Simulation summary

rutile (titanium(IV) oxide), Pd_Ti, charge 0, atom: Ti with 6 O at 1.94 to 1.98 Å, 3.6 Å from the defect; PBEsol ΔSCF on r2SCAN geometries (remark: such values missed their lab check, which had only other elements); Ti 2p core-level shift relative to the perfect crystal -0.05 eV
4H-carborundum in P63mc, hexagonal, Ti_Si–O_C, 4H polytype, charge +2, on the C site with 4 Si at 1.88 to 1.90 Å and the Si site with 4 C at 1.88 to 1.89 Å, atom: Ti with 3 C at 1.97 to 2.01 Å and 1 O at 2.05 Å, part of the defect; PBEsol ΔSCF on r2SCAN geometries (remark: such values missed their lab check, which had only other elements); Ti 2p binding energy minus that of titanium substituting for silicon in charge state 0 1.31 eV
ordered Hf0.5Zr0.5O2 in Pc, monoclinic, Ti_Hf–N_O, polar orthorhombic phase, Hf and Zr in alternate (001) planes, charge +1, on the O site with 2 Hf at 2.04 to 2.14 Å and 1 Zr at 2.17 Å, atom: Ti with 6 O at 1.92 to 2.18 Å and 1 N at 2.09 Å, part of the defect; r2SCAN ΔSCF (remark: such values missed their lab check, which had only other elements); Ti 2p binding energy minus that of titanium substituting for hafnium in charge state 0 -0.30 eV; initial-state Ti 2p binding-energy shift with respect to the Ti_Hf defect with charge 0 -0.28 eV; core-hole screening contribution to the Ti 2p binding-energy shift with respect to substitutional Ti_Hf with charge 0 -0.02 eV
monoclinic ZrO2 in P21/c, Ca on Zr's site next to Ti on Zr's site, charge -2, atom: Ti with 7 O at 1.79 to 2.66 Å, part of the defect; HSE06 ΔSCF on r2SCAN geometries (remark: such values missed their lab check, which had only other elements); Ti 2p binding energy minus that of titanium substituting for zirconium in charge state 0 -0.57 eV
(010)-oriented monoclinic HfO2 between two (001)-oriented TiN electrodes, Ti atom (bonded to 5 N at 2.02 to 2.17 Å and 1 O at 2.18 Å; bonded to the added O; 4.2 Å into the electrode from the electrode's outer plane) at O on N's site (4.2 Å into the electrode from the electrode's outer plane) in a stack; r2SCAN ΔSCF (remark: atoms' shifts narrowly missed their lab check; one small model of the interface; the stack has a lower, rebuilt form); EB(Ti 2p, with defect) − EB(Ti 2p, same atom without defect) -0.02 eV
TiN(001)/a-Al2O3/TiN(001) (+5.2 O/nm²), Ti atom (bonded to 4 N at 1.98 to 2.17 Å and 2 O at 2.15 to 2.22 Å; 3.2 Å from the defect's centre; in the electrode's outer plane) at Al on N's site (2.1 Å into the amorphous Al2O3 from the electrode's outer plane) in a stack; PBEsol ΔSCF on r2SCAN geometries (remark: atoms' shifts narrowly missed their lab check; one small model of the interface; the stack has a lower, rebuilt form; includes a wider rearrangement of the stack; atoms move off their sites); EB(Ti 2p, with defect) − EB(Ti 2p, same atom without defect) -0.46 eV; initial-state contribution to the Ti 2p core-level shift relative to the same atom without the defect -0.28 eV; final-state (screening) contribution to the Ti 2p binding energy shift relative to the same atom in the defect-free structure -0.18 eV